At the r2SCAN+rVV10 level, Ag(111) with adsorbed CO and no other surface species or termination layer (adsorbed as the whole molecule, 0.87 per square nanometre) shows a shortest bond from adsorbate C to surface Ag of 2.13 Å and a largest change in C-O bond length on adsorption of 0.006 Å.